Ta4N3 in I4/mmm, no. 139 by DFT (r2SCAN) → resistivity from phonons at 300 K (in the basal plane) 26.14 μΩ cm, resistivity from phonons at 300 K (along c) 48.16 μΩ cm, electron-phonon coupling constant λ 0.806, electrons' mean free path at 300 K 4.592 nm
BaPt2Zn4 in I4/mmm, no. 139 by DFT (r2SCAN) → resistivity from phonons at 300 K (in the basal plane) 25.80 μΩ cm, resistivity from phonons at 300 K (along c) 41.54 μΩ cm, electron-phonon coupling constant λ 0.635, electrons' mean free path at 300 K 4.991 nm
V4ZnGeC2 in P-6m2 by DFT (r2SCAN) → resistivity from phonons at 300 K (in the basal plane) 44.86 μΩ cm, resistivity from phonons at 300 K (along c) 125.9 μΩ cm, electron-phonon coupling constant λ 0.408, electrons' mean free path at 300 K 3.576 nm
Ti3Ag2Ga in P4/mmm, no. 123 by DFT (r2SCAN) → resistivity from phonons at 300 K (in the basal plane) 23.72 μΩ cm, resistivity from phonons at 300 K (along c) 95.48 μΩ cm, electron-phonon coupling constant λ 0.637, electrons' mean free path at 300 K 3.504 nm
Au3Ag in I4/mmm, no. 139 by DFT (PBEsol) → resistivity from phonons at 300 K (in the basal plane) 2.873 μΩ cm, resistivity from phonons at 300 K (along c) 2.608 μΩ cm, electron-phonon coupling constant λ 0.162, electrons' mean free path at 300 K 34.61 nm
SrIn2 in P4/nmm, no. 129 by DFT (PBEsol) → resistivity from phonons at 300 K (in the basal plane) 22.35 μΩ cm, resistivity from phonons at 300 K (along c) 200.2 μΩ cm, electron-phonon coupling constant λ 0.323, electrons' mean free path at 300 K 9.339 nm
ScRh2Ag in P4/mmm, no. 123 by DFT (r2SCAN) → resistivity from phonons at 300 K (in the basal plane) 29.24 μΩ cm, resistivity from phonons at 300 K (along c) 31.59 μΩ cm, electron-phonon coupling constant λ 0.551, electrons' mean free path at 300 K 3.041 nm
TiZn5Sb in P4/mmm, no. 123 by DFT (r2SCAN) → resistivity from phonons at 300 K (in the basal plane) 25.85 μΩ cm, resistivity from phonons at 300 K (along c) 34.71 μΩ cm, electron-phonon coupling constant λ 0.513, electrons' mean free path at 300 K 5.057 nm